[r²SCAN+rVV10] clean Ir(111) surface, gain peak (mostly the C-H stretch of CH3 bonded to C) in the infrared difference spectrum (after less before, reacting groups only, field normal to the surface, 20 cm-1 line width) of the step Pt(MeCp)Me3 → Pt(MeCp)Me2* + Me*, 1.0 nm² surface cell (remark: not checked against measurements; other bonds also changed, which the equation doesn't show; the product may have lower forms): height-matched single-line IR intensity gained per simulation cell = 4.1 km/mol
[PBEsol] Rh_3 cluster on the clean m-ZrO₂(1̄11) surface, lowest total energy among the structures sampled, no cluster-surface reaction (remark: the same calculation in r2SCAN+rVV10 missed its lab check): energy per atom above the bulk-metal reference = 2.52 eV, cohesive energy per atom of the adsorbed cluster, including its bonding to the surface, vs. free atoms (positive = bound) = 4.15 eV